Calculations on the reaction HfCl4 → HfCl3* + Cl* at a full inhibitor layer of 1-hexyne (bound by BuCCH → C6H9* + ½ H2; 6.3 per nm²) on bare (0001) face of ruthenium (1.57 nm² slab cell, gas phase at 10 Pa) with transition-state theory on r2SCAN+rVV10 (remark: not checked against measurements; from a constrained structure, not a true saddle; the final products' energy is unknown; the inhibitors move aside, over an unknown barrier; with estimated vibrations) yield a log10(r_net / s⁻¹) per site at 150 °C, competing reactions neglected of -73.2, a log10(r_net / s⁻¹) per site at 250 °C, competing reactions neglected of -59.4 and a log10(r_net / s⁻¹) per site at 350 °C, competing reactions neglected of -49.9.
With transition-state theory on ωB97M-V//r2SCAN+rVV10, we obtain for the reaction Ru(dmpd)* + H2 → RuH(dmpd)* + H* (with that H on an atom that held the fragment) on amorphous SiO2 with 4.1 OH per nm², carrying the product of O-H* + Ru(dmpd)2 → O-Ru(dmpd)* + Hdmpd (1.45 nm² slab cell, gas phase at 10 Pa) (remark: not checked against measurements; one patch of a glass that a learned potential made; the precursor's own reaction is doubtful; the product can fall back, so it assumes a further step that takes 1 s; the slab has a lower form) a log10(r_net / s⁻¹) per site at 150 °C, competing reactions neglected of -9.0, a log10(r_net / s⁻¹) per site at 250 °C, competing reactions neglected of -9.3, a log10(r_net / s⁻¹) per site at 350 °C, competing reactions neglected of -9.5 and a log10(r_net / s⁻¹) per site at 450 °C, competing reactions neglected of -9.6.
With transition-state theory on HSE06-D3(BJ)//r2SCAN+rVV10, we obtain for the reaction O-H* + Hf(NMe2)4 → O-Hf(NMe2)3* + HNMe2 (Hf(NMe2)4 = tetrakis(dimethylamido)hafnium) at a full inhibitor layer of ethanethiol (bound by EtSH + OH* → C2H5S* + H2O; 3.3 per nm²) on amorphous HfO2 with 6.7 OH per nm² (1.19 nm² cell, gas at 10 Pa) (remark: not checked against measurements; from a constrained structure, not a true saddle; one patch of a glass that a learned potential made; with estimated vibrations) a log10(r_net / s⁻¹) per site at 150 °C, competing reactions neglected of -8.1, a log10(r_net / s⁻¹) per site at 250 °C, competing reactions neglected of -7.6 and a log10(r_net / s⁻¹) per site at 350 °C, competing reactions neglected of -7.2.
Calculations on the reaction O-H* + MoO2(acac)2 → O-MoO2(acac)* + Hacac (MoO2(acac)2 = bis(acetylacetonato)dioxomolybdenum) on OH- and NH-terminated β-Si3N4(0001) (6.0 OH/nm², 6.0 NH/nm²) (1.50 nm² slab cell, gas phase at 10 Pa) with transition-state theory on rev-vdW-DF2//r2SCAN+rVV10 (remark: this method missed its lab check on sticking probabilities; the slab has a lower form) yield a log10(r_net / s⁻¹) per site at 150 °C, competing reactions neglected of 2.1, a log10(r_net / s⁻¹) per site at 250 °C, competing reactions neglected of 1.1, a log10(r_net / s⁻¹) per site at 350 °C, competing reactions neglected of 0.5 and a log10(r_net / s⁻¹) per site at 450 °C, competing reactions neglected of 0.0.
With transition-state theory on rev-vdW-DF2//r2SCAN+rVV10, we obtain for the reaction Ru(EtCp)2 → C14H17Ru* + H* (by C-H scission; Ru(EtCp)2 = bis(ethylcyclopentadienyl)ruthenium) at a full inhibitor layer of (dimethylamino)trimethylsilane (bound by SiMe3(NMe2) → SiC5H14N* + ½ H2; 2.0 per nm²) on bare (110) face of tungsten (1.48 nm² slab cell, gas phase at 10 Pa) (remark: not checked against measurements; assumes that the H is carried off; the inhibitors move aside, over an unknown barrier; with estimated vibrations) a log10(r_net / s⁻¹) per site at 150 °C, competing reactions neglected of -10.9, a log10(r_net / s⁻¹) per site at 250 °C, competing reactions neglected of -9.2 and a log10(r_net / s⁻¹) per site at 350 °C, competing reactions neglected of -8.0.
Calculations on the reaction Ru(EtCp)2 → Ru(EtCp)* + EtCp* (Ru(EtCp)2 = bis(ethylcyclopentadienyl)ruthenium) at a full inhibitor layer of CF3COOH (bound by CF3COOH → C2O2F3* + ½ H2; 6.1 per nm²), less one molecule per cell, on bare (111) face of copper (1.48 nm² slab cell, gas phase at 10 Pa) with transition-state theory on rev-vdW-DF2//r2SCAN+rVV10 (remark: not checked against measurements; a surface atom is drawn up, over an unknown barrier; from a constrained structure, not a true saddle; the adsorbed precursor is ionized, so this holds only at about one per cell; the final products' energy is unknown; the inhibitors move aside, over an unknown barrier; with estimated vibrations) yield a log10(r_net / s⁻¹) per site at 150 °C, competing reactions neglected of -40.4, a log10(r_net / s⁻¹) per site at 250 °C, competing reactions neglected of -32.8 and a log10(r_net / s⁻¹) per site at 350 °C, competing reactions neglected of -27.6.
With transition-state theory on r2SCAN+rVV10, we obtain for the reaction [C4H10N]* + MoO2Cl2 → Cl* + [C4H10N]MoO2Cl* at a full inhibitor layer of butylamine (bound by BuNH2 + OH* → C4H10N* + H2O; 3.6 per nm²), less one molecule per cell, on a-Al2O3 slab with 7.2 surface OH per nm² (1.11 nm² slab cell, gas phase at 10 Pa) (remark: not checked against measurements; an unconfirmed saddle; one patch of a glass that a learned potential made; other bonds change too; the product can fall back, so it assumes a further step that takes 1 s; the slab has a lower form; with estimated vibrations) a log10(r_net / s⁻¹) per site at 250 °C, competing reactions neglected of -1.3, a log10(r_net / s⁻¹) per site at 400 °C, competing reactions neglected of -1.2 and a log10(r_net / s⁻¹) per site at 550 °C, competing reactions neglected of -2.9.